Simulation summary

Compound  Symmetry  Case  Theory  Remark  Result
a-InGaZnO (In:Ga:Zn = 1:3:6)  -  Zn atom (bonded to 4 O at 1.94 to 2.11 Å), no defects, quench #8  r²SCAN  such values missed their lab check; a learned potential made the glass  ⁶⁷Zn C_Q -23.9 MHz; quadrupole asymmetry parameter η 0.62
hydrolysis of the Si-Si bond in SiF3-SiH2F (a cluster model of silicon) in aqueous solution  -  associative reaction in pure water with 3 more waters included explicitly  ωB97M-V/SMD//B3LYP-D4  this method missed its lab check; the change with temperature is unreliable  free energy of activation ΔG_act (80 °C, max. rise from reactants or any prior minimum) 88.8 kJ mol⁻¹; log10 of the per-bond transition state theory rate in s⁻¹ at 80 °C in pure H2O -0.3; free energy of activation ΔG_act (160 °C, max. rise from reactants or any prior minimum) 102.2 kJ mol⁻¹; log10 of the per-bond transition state theory rate in s⁻¹ at 160 °C in pure H2O 0.6
the reaction RhH(PF3)4* → RhH(PF3)3* + PF3* on Rh(111) precovered with 5.7 CO per nm²  -  1.57 nm² cell  rev-vdW-DF2  -  Rh-P bond length in the transition state (breaking bond) 2.88 angstrom; ν_imag of the transition state (magnitude, slab frozen) 43 cm⁻¹; Q_ads^TS (Bader, net) -0.19 e; ZPE correction to the forward barrier -0.01 eV
m-ZrO2  -  interstitial nitrogen, spin-polarized, total moment 0 μB at charge state -1 and 1 μB at charge state -2  HSE06 + one-dimensional multiphonon theory  a lower electronic state was found; one charge is never the lowest (negative U); one vibration describes it poorly; the host also self-traps holes; other routes probably dominate; such values missed their lab check badly, and real capture can be far faster  hole-capture cross section of the -2 charge state at 300 K, direct multiphonon process 1e-21 cm²; hole-capture cross section of the -2 charge state at 150 K, direct multiphonon process 4.6e-22 cm²; hole-capture cross section of the -2 charge state at 450 K, direct multiphonon process 3.4e-21 cm²; Cp (300 K, direct multiphonon capture, defect charge q = -2 before capture) 6.7e-15 cm³/s; local Arrhenius activation energy of the cross-section for capturing a hole at charge -2, near 300 K 0.06 eV
wurtzite AlN  P63mc  Be on Al's site next to a vacancy of N, net spin 0 μB at charge 0 and 1 μB at charge -1  HISS  such values missed their lab check  structural relaxation energy of the q = 0 state from the atomic positions of the q = -1 state 0.90 eV; S (q = 0, from the q = -1 geometry) 16; ħΩ (charge 0, 0/-1 configuration coordinate) 49 meV; structural relaxation energy of the q = -1 state from the atomic positions of the q = 0 state 0.88 eV; S (q = -1, from the q = 0 geometry) 15; ħΩ (charge -1, 0/-1 configuration coordinate) 51 meV
gas-phase dissociation Pt(CO)2(NMe3)⁺ → Pt(CO)2 + NMe3⁺  -  -  ωB97M-V//ωB97X-D3(BJ)  not checked against measurements  reaction energy for dissociation at 0 K 1.32 eV
clean Si(111)-(2×2) adatom surface  -  band of the rock of GeH3 bonded to Si (2 modes per cell) at the reacting site after the step GeH4(g) → GeH3* + H* (at an adatom and the nearest rest atom (bare Si and bare Si)), computational cell 1.5 nm² in area  r2SCAN+rVV10  not checked against measurements; the product may have lower forms  integrated IR absorption intensity per cell, polarised along the surface normal 0.1 km/mol
alpha-Al2O3  R-3c, #167  interstitial carbon, most stable configuration of each charge state  r²SCAN  a doubtful state; not checked against measurements  defect relaxation volume in charge state -2 at EF = E_VBM 15.1 Å³; relaxation volume at charge -2, Fermi level at the bottom of the conduction band -0.8 Å³; ∂E^f/∂ε_biax, (001) plane, tensile ε > 0, q = -2, EF = VBM -651 meV/%; lowest slope of formation energy vs. tensile strain among defect orientations, uniaxial stress along [100], charge -2, Fermi level at the valence band maximum -256 meV/%; strain coefficient of the formation energy (tension positive) for uniaxial loading along [100] with free lateral relaxation, most positive over orientations, charge -2, Fermi level at EV -208 meV/%
SiH2Cl on Si-terminated tetragonal WSi2(112) with 16.9 preadsorbed F atoms per nm²  -  slab area 1.24 × 10⁻¹⁴ cm² per cell  RPBE//rev-vdW-DF2  the same calculation in rev-vdW-DF2 missed its lab check on clean surfaces; the surface itself rearranges; the layer rearranges into a lower form than its reference; the layer has a lower arrangement that the search missed; may include a further rebuilding of the surface  formation energy relative to SiH4(g), HCl(g) and H2(g) 0.49 eV; adsorption energy penalty vs. the clean surface (positive = weaker binding) 1.69 eV
silicon-rich hydrogenated amorphous silicon nitride (SiN:H) with 13% H (modelled as Si52N56H16)  -  reaction Si-H + H2 → Si-H + H2 of one molecule with one Si-H bond, at one 1.5 Å bond picked for a low transition state, with the attacked Si bonded to 1 H, 1 N and 2 Si, and the leaving H to 1 Si  PBE0-D3(BJ) on r2SCAN+rVV10 geometries  the glass is a bond-switching model; a higher saddle may lie on the way  calculated gamma-point energy gap of the simulation cell at the TS geometry 3.52 eV
In4AsP3  P-43m, #215  substitutional bromine on the phosphorus site, ordered alloy  DD-RSH-CAM + a hydrogenic model with r2SCAN's band mass  -  (+2/+1) double donor level above the valence band 1.15 eV; (+2/+1) double donor level below the conduction band 0.03 eV; (+1/0) donor level above the valence band 1.18 eV; donor ionization energy (+1/0) 0.00 eV
a-InGaZnO (In:Ga:Zn = 10:1:1)  -  In atom (bonded to 6 O; 3.01 Å from the defect) at interstitial H (charge +1; as a hydroxyl; nearest metals Zn at 2.5 Å, In at 2.8 Å, In at 2.9 Å, In at 3.0 Å and In at 3.0 Å)  HSE06 on r2SCAN geometries  such values missed their lab check, which had only other elements; a learned potential made the glass; the structure isn't a minimum in HSE06; includes a lasting rearrangement of the glass  indium-115 quadrupolar coupling C_Q -179 MHz
Ga vacancy decorated with H near the interface of a SiO2 overlayer on the polar faces of GaN  -  at a depth of 3.3 Å in GaN, measured from interface 1 between its Ga face (0001) and SiO2  HSE  one site in one model; a broken-symmetry spin state; this method missed its lab check  one third of the trace of the 14N hyperfine tensor A, atom with the most spin, charge state +1 30.6 MHz
hafnium zirconium oxide HfZrO4  P2_1, #4  interstitial palladium, ordered structure, atoms exchanged with the bulk elements  rev-vdW-DF2 with HSE06 band edges  a lower state may be missing; not checked against measurements  formation energy with the Fermi level at midgap 5.14 eV; most stable charge state with the Fermi level at midgap 0.00 e
a-Ga2O3  -  Ga atom (with a share of the trapped electrons; neighbours O at 1.87, 1.94 and 1.98 Å; nearest metal Ga at 2.43 Å; 1.41 Å from the defect) at an O vacancy (charge 0; the missing O was bonded to 3 Ga; nearest metals Ga at 1.4 Å, Ga at 1.6 Å, Ga at 2.3 Å, Ga at 3.1 Å and Ga at 3.6 Å)  LAK ΔSCF on r2SCAN geometries  not checked against measurements; a learned potential made the glass  Ga 2p chemical shift in binding energy, referenced to the average of all Ga sites in the defect-free film -0.04 eV
amorphous In-Ga-Zn oxide (In:Ga:Zn = 1:4:1)  -  Ga atom (bonded to 4 O; 3.34 Å from the defect) at an O vacancy with one H 2.6 Å away (charge -1; as H on metal; the missing O was bonded to 1 In and 2 Ga; the metals nearest to the vacant site are Ga at 1.4 Å, In at 1.9 Å, Ga at 2.1 Å, Zn at 3.1 Å and Ga at 3.4 Å)  r²SCAN  such values missed their lab check; a learned potential made the glass; metals trap two of the electrons, and in HSE06 such forms are almost never as stable as charge +1  ⁷¹Ga C_Q -15.9 MHz; quadrupole asymmetry parameter η 0.85